[LDA] ScIn3O6 (R-3, rhombohedral): calculated band-gap energy = 2.0 eV
[r²SCAN] SrCaO2 (P4/mmm), 3 + 3 superlattice: calculated band-gap energy = 3.9 eV
[HSE] Al3In2Sb5 (R3m, rhombohedral): calculated band-gap energy = 1.3 eV
[HSE] In3AlP2N2 (Cmm2): calculated band-gap energy = 0.0 eV
[GGA-PBEsol] LaSi2NbO8 (I-4m2, tetragonal): calculated band-gap energy = 2.4 eV
[LDA] Si5C (P3m1, trigonal), on the lattice of Ge5C: calculated band-gap energy = 0.0 eV
[HSE] MgZrO3 (R3c): calculated band-gap energy = 6.5 eV
[DD-RSH-CAM] Zn2SeTe (R3m, rhombohedral): calculated band-gap energy = 1.7 eV [observed: ZnSe0.5Te0.5 (alloy, F-43m): band gap 2.12 eV]
[HSE] Rb2KAlF6 (P-3m1): calculated band-gap energy = 7.4 eV
[HSE] Ba2SiS2Se2 (P21/m): calculated band-gap energy = 3.7 eV
[r2SCAN-L] BaPbBO3Br (P3), -2.4% biaxial strain in the (0001) plane: calculated band-gap energy = 4.0 eV
[GGA-PBEsol] InAu2Y2 (Cmmm, orthorhombic): calculated band-gap energy = 0.0 eV